CsSnTe2 in C2/m was studied in r2SCAN+rVV10, where its formation energy equals -0.70 eV/atom.